RPBE gives the (100) surface of CoNi [Pmma] an adsorption energy of O by RPBE of 0.14 eV.